Computed values

With r2SCAN+D3(BJ), we obtain for the Li_Sb defect in rhombohedral Sb2Te3 [R-3m] (1 in 14) a computed widest DOS gap near the Fermi level EF of 0.529 eV and a computed energy of the lowest unoccupied state relative to the highest occupied state of 0.000 eV. Experimentally, undoped Sb2Te3 (R-3m) has a band gap of 0.3 eV (300 K). Calculations on Sb substituting for Se (next to 3 Mg and 1 Zn) in Mg2CdZn2Se5 [Imm2] (2.86% Sb) with HSE06 (remark: doubtful) yield a computed widest DOS gap near the Fermi level EF of 1.190 eV. Calculations on I substituting for Cl (site 2 of 2) in Cs4Cl3Br [Cmmm] (1 in 12) with DD-r2SCANH yield a computed widest DOS gap near the Fermi level EF of 7.255 eV and a computed energy of the lowest unoccupied state relative to the highest occupied state of 7.255 eV. With r2SCANh, we obtain for the As_Sb defect (site 8 of 8) in indium gallium antimonide InGa7Sb8 [Cm] (1 in 24) a computed widest DOS gap near the Fermi level EF of 0.492 eV and a computed energy of the lowest unoccupied state relative to the highest occupied state of 0.492 eV. Calculations on SiSn [I-4] with PBEsol yield a computed widest DOS gap near the Fermi level EF of 0.438 eV and a computed energy of the lowest unoccupied state relative to the highest occupied state of 0.438 eV. With HSE12s, we obtain for the Be_Cd defect in wurtzite CdSe (25% Be) a computed widest DOS gap near the Fermi level EF of 1.928 eV and a computed energy of the lowest unoccupied state relative to the highest occupied state of 1.928 eV. Measurements on undoped CdSe (P63mc) find a band gap of 1.74 eV (300 K). Calculations on the Sb_Se defect in MgCdSSe [Pmc2_1] (1 in 8) with DD-r2SCANH yield a computed widest DOS gap near the Fermi level EF of 1.943 eV, a computed energy of the lowest unoccupied state relative to the highest occupied state of 1.943 eV, a net spin magnetisation per cell of 1 Bohr magnetons and a maximum site-projected spin moment of 0.388 Bohr magnetons. Calculations on the neutral V_O defect (site 1 of 3) in alpha-Sr2CuB2O6 (44-atom cell) with HSE06 (remark: doubtful) yield a computed widest DOS gap near the Fermi level EF of 2.558 eV. With r2SCAN, we obtain for the neutral V_Na defect in sodium thorium fluoride Na2ThF6 [P-31m] (27-atom cell) a computed widest DOS gap near the Fermi level EF of 7.602 eV and a computed energy of the lowest unoccupied state relative to the highest occupied state of 0.000 eV. Calculations on Te substituting for S in Pb4SSe3 [P-1] (1 in 4) with PBEsol0 yield a computed widest DOS gap near the Fermi level EF of 1.285 eV and a computed energy of the lowest unoccupied state relative to the highest occupied state of 1.285 eV. Calculations on the cadmium zinc oxide Cd3Zn4O7 [R3m] with HSE06 yield a computed widest DOS gap near the Fermi level EF of 1.254 eV and a computed energy of the lowest unoccupied state relative to the highest occupied state of 1.254 eV. With HSE06, we obtain for the Zn_Al defect (site 7 of 8) in Al8PAs3Sb4 [Pm] (1 in 16) a computed widest DOS gap near the Fermi level EF of 0.945 eV and a computed energy of the lowest unoccupied state relative to the highest occupied state of 0.000 eV.